{"formula": "film of ZrO₂(11-1) [P2₁/c] on Nb(100) [Im-3m]", "xc": "r2SCAN+rVV10", "remark": "this method missed its lab check", "high-frequency relative permittivity ε_∞ of the film normal to the interface": 4.83}